Computed values

reduced-density amorphous InGaZnO4 (ρ = 5.24 g cm⁻³), O atom (bonded to 1 In and 2 Ga; 2.92 Å from the defect) at an O vacancy with one H 2.1 Å away (charge -1; as H on metal; the missing O was bonded to 2 Ga and 1 Zn; the metals nearest to the vacant site are Ga at 1.4 Å, Ga at 1.4 Å, Zn at 1.9 Å, Ga at 3.8 Å and In at 3.8 Å)
functional: r2SCAN meta-GGA
remark: such values missed their lab check; a learned potential made the glass; metals trap two of the electrons, and in HSE06 such forms are almost never as stable as charge +1
oxygen-17 quadrupolar coupling C_Q: 5.85 MHz
η_Q: 0.57

aluminum nitride, complex of a Be-on-Al substitution and the N vacancy (BeAl–VN), charge state 0, Cs symmetry
functional: r2SCAN meta-GGA
average Be–N bond length over 3 bonds to the defect Be: 1.717 angstrom
total magnetic moment (spin contribution): 0 μB

initially bare α-quartz SiO2(0001), closed by siloxane bridges, after replacing 0.7 O per nm² by S, surface unit cell of 1.44 nm²
functional: r2SCAN+rVV10
initial-state mean Bader charge of the surface silicon atoms that go on to bond 1 added S: 3.35 e
mean atoms-in-molecules (AIM) Bader charge after the modification for surface Si having 1 added S in its coordination shell: 3.23 e
⟨d(Si–O)⟩ of the intact back bonds before modification for surface Si bonded to 1 of the added S atoms: 1.612 angstrom
⟨d(Si–O)⟩ of the intact back bonds after modification for surface Si bonded to 1 of the added S atoms: 1.618 angstrom

nitrided SiO2 on the polar faces of 4H-SiC, C atom (bonded to 4 Si at 1.81 to 1.87 Å; 2.8 Å from the defect's centre; 1.5 Å into the 4H-SiC from the interface at the Si face (0001) of 4H-SiC) at interstitial H (charge -1; 0.7 Å into the amorphous SiO2 from the interface at the Si face (0001) of 4H-SiC) in a stack
functional: PBEsol ΔSCF on HSE06 geometries
remark: atoms' shifts narrowly missed their lab check; one small model of the interface
change in the same atom's C 1s binding energy on introducing the defect: 0.32 eV
initial-state C 1s binding energy shift relative to the same atom in the defect-free structure: 0.35 eV
final-state (screening) contribution to the C 1s binding energy shift relative to the same atom in the defect-free structure: -0.03 eV